Simulation summary

We ran r²SCAN+rVV10 on a freestanding (0001)-oriented film of wurtzite AlN (P63mc, 6 cation layers thick) (2×2 cell, adsorbates: NH$_{2}$⁻ (positive face) and H⁺ (negative face), coverage 3 per 33 Å² on each face) (remark: not checked against measurements) and found that its surface excess stress parallel to the cell edge of length 6.20 Å (positive values indicate tension) is 0.77 N/m, its in-plane surface stress normal to the 6.20 Å lattice vector (positive = tensile) is 1.45 N/m and its shear surface stress along the 6.20 Å cell edge (absolute value) is 0.58 N/m.